First-principles data

* wurtzite AlN (P63mc), Cr on Al's site, charge -2, spin 5/2, about C3v symmetry, nucleus: Al with 4 N at 1.81 to 1.92 Å, 3.09 Å from the atom with the most spin, mean of 6 alike: DD-PBE0 on HSE06 geometries quadrupole coupling constant CQ(²⁷Al) -7.31 MHz, ∫(ρ↑ − ρ↓) dV over the atom's Voronoi cell 0.034 electrons
* theta-aluminium oxide, fluorine-for-oxygen substitution paired with a gallium-for-aluminum substitution, charge 0, spin 1/2, on the Al site with 4 O at a mean 1.77 Å and the O site with 3 Al at a mean 1.83 Å, about Cs symmetry, nucleus: Al with 6 O at 1.82 to 2.02 Å, 3.25 Å from the atom with the most spin, mean of 2 alike: PBEsol on HSE06 geometries (remark: this charge is never the stable one) quadrupole coupling constant CQ(²⁷Al) -4.75 MHz, ∫(ρ↑ − ρ↓) dV over the atom's Voronoi cell 0.006 electrons